When a (0001) slab of hcp copper [P6_3/mmc, #194] (4.1 Å film) is calculated with MACE-MPA-0 (machine-learned potential), the surface energy is 1.23 J/m^2. In the lab, Cu (Fm-3m) shows a mean surface energy of 1.78 J/m².
We ran PET-MAD-S 1.6 (machine-learned potential) on the (010) surface of Ga3AlAs4 [Cm] (10.2 Å film) and found that its surface energy is 0.73 J/m^2.